Computed values

1. Ca3Hf2O7 [Cmc21, no. 36]: r²SCAN total magnetic moment per atom 0.00 μB per atom
2. CuPtO2 [Pmmm, no. 47]: r²SCAN crystallographic density D_x 10.15 g/cm3, energy relative to the most stable decomposition products 62 meV/atom, cohesive energy 4.42 eV per atom, D(E_F) 0.34 per eV per atom
3. AcSiSe3 [P21/c, no. 14]: r²SCAN+D4 B_0 44 GPa
4. Hf7ZrO16 [I-4m2, no. 119]: HSE06 calculated E_g 6.23 eV
5. BaGa2SiS6 [P1]: a fit to the RPA's screening (on r²SCAN's bands) screening wave vector 1.27 Å⁻¹
6. Cu2SnSeS2 [Cmc21, no. 36]: HSE06 calculated E_g (direct) 0.81 eV, crystallographic density D_x 5.02 g/cm3, energy relative to the most stable decomposition products 7 meV/atom
7. CsMgScS3 [Cmcm, no. 63]: r²SCAN lattice thermal conductivity along the most conductive direction at room temperature (BTE, r2SCAN) 3.22 W/(m K)
8. CaYIn [P63/mmc, no. 194]: r²SCAN with the coupling to phonons linear specific heat coefficient γ_el (r2SCAN, incl. any SOC correction) 1.03 mJ/(mol K²)
9. CsK2Ag3As2 [R-3m]: AMSET without the carriers' screening of phonons (r²SCAN's bands fitted to HSE06's, with spin-orbit coupling) fraction of hole scattering due to polar phonons in the pure crystal at 600 K 96 %, p-type power factor anisotropy at 600 K (AMSET, best-axis peak over worst-axis value at the same doping) 2.8, (S²σ)_max for hole doping along the highest-PF axis (AMSET, T = 600 K) 17.1 μW/(cm K²), AMSET electrical conductivity at 600 K for a hole concentration of 10¹⁹ cm⁻³ 14 S/cm, μ_p from AMSET at 600 K and 10¹⁹ holes/cm³ 9 cm²/(V s)
10. Ho3ONSe2 [C2/m, no. 12]: r²SCAN+rVV10 modulus of elasticity in shear 49 GPa, Young's modulus (Y) 124 GPa
11. HgBeS2 [I-42d, no. 122], temperature: 300, carriers: holes, doping: 19: r²SCAN hole mobility μ_h at room temperature along the second-highest-mobility axis (AMSET) 10 cm²/(V s), fraction of hole scattering due to polar phonons in the pure crystal at room temperature 98 %, inverse hole lifetime due to polar phonons in the impurity-free crystal at room temperature 158.2 per ps, μ_p from AMSET at room temperature and 10¹⁹ holes/cm³ 20 cm²/(V s), AMSET electrical conductivity at room temperature for a hole concentration of 10¹⁹ cm⁻³ 33 S/cm, (S²σ)_max for hole doping along the highest-PF axis (AMSET, T = 300 K) 19.6 μW/(cm K²)
12. IrAl3 [P63/mmc, no. 194]: isotropic Eliashberg theory in r²SCAN r2SCAN superconducting transition temperature from isotropic Eliashberg theory 2.0 K